Computed values

hexagonal GaSiSbTe (space group P-6m2, No. 187)
functional: vdW-DF3-opt2
total magnetic moment per atom: 0.0 Bohr magnetons per atom

trigonal Ag2PtRh6Ir3Sb9Te15 (space group P3, No. 143)
functional: r2SCAN+rVV10
total magnetic moment per atom: 0.0 Bohr magnetons per atom

BaCaSi (space group P4/nmm)
functional: r2SCAN+rVV10
formation enthalpy: -0.5 eV atom⁻¹

SiTe2O8 (space group P-1), temperature: 300
functional: HSE06 hybrid DFT
lattice thermal conductivity along the most conductive direction at room temperature from the Boltzmann transport equation with HSE06: 26.89 W/(m·K)
HSE06-BTE average κ_lat at room temperature with no isotope scattering: 22.65 W/(m·K)
4ph share of the total scattering rate of heat-carrying phonons at room temperature (HSE06 phonon BTE): 4.3 %
phonon MFP at 50% of cumulative κ_L at room temperature from the HSE06 Boltzmann transport equation: 95.5 nm

In2W3O12 (space group Pm)
functional: r2SCAN meta-GGA
total (electronic + ionic) dielectric constant: 5

hexagonal BaAu2 (space group P6/mmm, No. 191)
functional: optB86b-vdW
mass per unit volume: 10.62 g cm⁻³
formation energy with respect to competing phases: -62 meV/atom
density of states at the Fermi energy: 0.30 per eV per atom

CaNb4O8 (space group Cm)
functional: r2SCAN, from the optical spectrum
free-carrier plasma frequency ω_p: 1.69 eV

cubic Si28B4C31 (space group P-43m, No. 215)
functional: r2SCAN meta-GGA
clamped-ion permittivity ε_∞ computed with the r2SCAN functional: 6.51

monoclinic MoO2 (space group P21/c), wavelength: 555, thickness: 200
functional: PBEsol, from the optical spectrum
free-carrier plasma frequency ω_p: 2.61 eV

cubic Co2BeSi (space group Fm-3m, No. 225)
functional: Meep, on r2SCAN
photomask dense-line image contrast: 97.7 %
reticle-induced offset in best focus between two pitches: 5.7 nm

Rb3Ag2GaS4 (space group Pna21)
functional: r2SCAN+rVV10
formation enthalpy: -1.0 eV atom⁻¹

hexagonal Tc2N (space group P63/mmc, No. 194)
functional: r2SCAN meta-GGA
mass per unit volume: 10.44 g cm⁻³
formation energy with respect to competing phases: -27 meV/atom
E_coh per atom: 5.98 eV atom⁻¹
density of states at the Fermi energy: 0.46 per eV per atom